La2C2O (C2/c) / r2SCAN / λ at the reflectance dip: 400 nm / reflectivity at the bottom of the spectral dip: 12 %